DFT results

crystal  system  method  remark  result
gas-phase reaction Al(CH3)3 + Si(OH)2(OSiH3)2 → Al(OSi(OH)(OSiH3)2)(CH3)2 + CH4  second reactant: a molecular model of a geminal silanol; surface modeled: silica  ωB97M-V//ωB97X-D3(BJ)  not checked against measurements  Δ‡H at 298 K (singlet PES, referenced to separated reactants) -28.6 kJ mol⁻¹
the gas-phase protolysis Ni(CH2CHCH2)Cp + CH3OH → Ni(CH3O)Cp + CH3CHCH2  -  r2SCAN-D4//ωB97X-D3(BJ)  the same calculation in ωB97M-V missed its lab check on activation energies  enthalpy of activation at 298 K (triplet pathway, from separated reactants) 73.2 kJ mol⁻¹
gas-phase reaction Mg(EtCp)2 + H2O → Mg(EtCp)(OH) + EtCpH  -  ωB97M-V//PBE0-D3(BJ)  not checked against measurements; the saddle lies below the separated products; the barrier from the reactants' complex may be much higher  H<sub>TS</sub> − ΣH(separated reactants) at 298 K, one step 15.4 kJ mol⁻¹; one-step free-energy barrier at T = 298 K and p = 1 bar, measured from the isolated reactants 60 kJ mol⁻¹; one-step free-energy barrier at T = 500 K and p = 1 bar, measured from the isolated reactants 90 kJ mol⁻¹; one-step free-energy barrier at T = 700 K and p = 1 bar, measured from the isolated reactants 120 kJ mol⁻¹
gas-phase reaction WF6 + cyclo[OSiH2OSiH2OSiH2OSiH2] → W(OSiH2OSiH2OSiH2OSiH2F)F5  second reactant: a molecular model of a siloxane ring of four Si; surface modeled: silica  r2SCAN-D4//ωB97X-D3(BJ)  not checked against measurements; part of the path wasn't followed, so the barrier may be higher  Δ‡H at 298 K (singlet PES, referenced to separated reactants) 72.1 kJ mol⁻¹
gas-phase ligand exchange Si(CH3)3(N(CH3)2) + SiH2Cl2 → SiCl(CH3)3 + SiH2ClN(CH3)2  -  ωB97M-V//ωB97X-D3(BJ)  not checked against measurements  Δ‡H at 298 K (singlet PES, referenced to separated reactants) 73.7 kJ mol⁻¹
the gas-phase reaction TaCl4(NHiPr) → TaCl4(NH2) + propene  -  ωB97M(2)//PBE0-D3(BJ)  not checked against measurements  one-step enthalpy of the transition state relative to the reactants at 298 K 229.5 kJ mol⁻¹
oxo-transfer reaction RhCl(CO)<sub>2</sub> + N<sub>2</sub>O → RhOCl(CO)<sub>2</sub> + N<sub>2</sub> in the gas phase  -  r2SCAN-D4//ωB97X-D3(BJ)  the same calculation in ωB97M-V missed its lab check on activation energies  Δ‡H at 298 K (singlet PES, referenced to separated reactants) 97.5 kJ mol⁻¹
protonolysis reaction HfF<sub>4</sub>(g) + HCOOH(g) → Hf(HCOO)F<sub>3</sub>(g) + HF(g)  -  r2SCAN-D4//ωB97X-D3(BJ)  the same calculation in ωB97M-V missed its lab check on activation energies; the saddle lies below the separated products  Δ‡H at 298 K (singlet PES, referenced to separated reactants) -22.6 kJ mol⁻¹
gas-phase reaction AlCl2(NMe2) → AlHCl2 + MeN=CH2  -  ωB97M-V//PBE0-D3(BJ)  not checked against measurements; the saddle lies below the separated products  one-step enthalpy of the transition state relative to the reactants at 298 K 164.9 kJ mol⁻¹; ΔG^‡ for one step at 298 K, 1 bar 164 kJ mol⁻¹; ΔG^‡ for one step at 500 K, 1 bar 163 kJ mol⁻¹; ΔG^‡ for one step at 700 K, 1 bar 163 kJ mol⁻¹
gas-phase reaction In(iPr)Cl2 → InHCl2 + propene  -  ωB97M(2)//PBE0-D3(BJ)  not checked against measurements  one-step enthalpy of the transition state relative to the reactants at 298 K 206.4 kJ mol⁻¹
gas-phase reaction B(OEt)3 + H2O → B(OH)(OEt)2 + EtOH  -  r2SCAN-D4//PBE0-D3(BJ)  not checked against measurements; the barrier from the reactants' complex may be much higher  H<sub>TS</sub> − ΣH(separated reactants) at 298 K, one step 81.5 kJ mol⁻¹
the gas-phase reaction GeCl4 + NH3 → GeCl3(NH2) + HCl  -  ωB97M-V//PBE0-D3(BJ) in PySCF  not checked against measurements; the barrier from the reactants' complex may be much higher  H<sub>TS</sub> − ΣH(separated reactants) at 298 K, one step 66.4 kJ mol⁻¹
gas-phase reaction TiCp2Cl2 + H2 → TiCpHCl2 + CpH  -  CCSD(T)//PBE0-D3(BJ)  not checked against measurements  H<sub>TS</sub> − ΣH(separated reactants) at 298 K, one step 198.0 kJ mol⁻¹
gas-phase reaction TaCl5 + H2S → TaCl4(SH) + HCl  -  ωB97M-V//PBE0-D3(BJ)  not checked against measurements; the barrier from the reactants' complex may be much higher  H<sub>TS</sub> − ΣH(separated reactants) at 298 K, one step 29.3 kJ mol⁻¹; one-step free-energy barrier at T = 298 K and p = 1 bar, measured from the isolated reactants 74 kJ mol⁻¹; one-step free-energy barrier at T = 500 K and p = 1 bar, measured from the isolated reactants 103 kJ mol⁻¹; one-step free-energy barrier at T = 700 K and p = 1 bar, measured from the isolated reactants 132 kJ mol⁻¹
the gas-phase protolysis SiH(CH3)3 + N2H4 → SiH(CH3)2(NHNH2) + CH4  -  CCSD(T)//ωB97X-D3(BJ)  the same calculation in ωB97M-V missed its lab check on activation energies  Δ‡H at 298 K (singlet PES, referenced to separated reactants) 196.7 kJ mol⁻¹
the gas-phase reaction H2O + cyclo[OSiH2OSiH2OSiH2] → HOSiH2OSiH2OSiH2OH  second reactant: a molecular model of a siloxane ring of three Si; surface modeled: silica  ωB97M-V//ωB97X-D3(BJ)  not checked against measurements  Δ‡H at 298 K (singlet PES, referenced to separated reactants) 101.9 kJ mol⁻¹
gas-phase reaction Al(C2H5)I2 → AlHI2 + C2H4  -  CCSD(T)//PBE0-D3(BJ)  the same calculation in ωB97M-V missed its lab check on main-group barriers  Eyring activation enthalpy at 298 K (single step) 149.1 kJ mol⁻¹
gas-phase reaction SiH3N(CH3)2 → HN(CH3)2 + SiH2  -  r2SCAN+rVV10//PBE0-D3(BJ)  the same calculation in ωB97M-V missed its lab check on main-group barriers; the saddle lies below the separated products  Eyring activation enthalpy at 298 K (single step) 256.3 kJ mol⁻¹
the gas-phase ligand exchange WH2Cp2 + Al(CH3)2Cl → WHCp2Cl + AlH(CH3)2  -  r2SCAN-D4//ωB97X-D3(BJ)  not checked against measurements; the saddle lies below the separated products  Δ‡H at 298 K (singlet PES, referenced to separated reactants) 95.8 kJ mol⁻¹
the gas-phase reaction Bi(OMe)3 → BiH(OMe)2 + HCHO  -  ωB97M-V//PBE0-D3(BJ)  not checked against measurements  one-step enthalpy of the transition state relative to the reactants at 298 K 175.2 kJ mol⁻¹; ΔG^‡ for one step at 298 K, 1 bar 172 kJ mol⁻¹; ΔG^‡ for one step at 500 K, 1 bar 172 kJ mol⁻¹; ΔG^‡ for one step at 700 K, 1 bar 172 kJ mol⁻¹
protolytic ligand substitution of Rh(CH<sub>2</sub>CHCH<sub>2</sub>)<sub>3</sub>(g) with CH<sub>3</sub>CH(CH<sub>3</sub>)OH(g) that produces Rh(CH<sub>3</sub>CH(CH<sub>3</sub>)O)(CH<sub>2</sub>CHCH<sub>2</sub>)<sub>2</sub>(g) and releases CH<sub>3</sub>CHCH<sub>2</sub>(g)  -  ωB97M-V//ωB97X-D3(BJ)  this method missed its lab check on activation energies; the saddle lies below the separated products  Δ‡H at 298 K (singlet PES, referenced to separated reactants) 53.7 kJ mol⁻¹
the gas-phase reaction SiH3Me + NH3 → SiH3(NH2) + CH4  -  ωB97M(2)//PBE0-D3(BJ)  not checked against measurements; the barrier from the reactants' complex may be much higher  H<sub>TS</sub> − ΣH(separated reactants) at 298 K, one step 212.5 kJ mol⁻¹
gas-phase reaction Ti(NMe2)4 + H2 → TiH(NMe2)3 + HNMe2  -  PBE0-D3(BJ)  not checked against measurements  H<sub>TS</sub> − ΣH(separated reactants) at 298 K, one step 101.9 kJ mol⁻¹; ΔS<sub>act</sub> at 298 K, 1 bar (one step, reactants at infinite separation) -140 J/(mol K)
gas-phase oxidative addition MoCp2 + SiH2Cl2 → Mo(SiH2Cl)Cp2Cl  -  ωB97M-V//ωB97X-D3(BJ)  this method missed its lab check on activation energies  enthalpy of activation at 298 K (triplet pathway, from separated reactants) -2.1 kJ mol⁻¹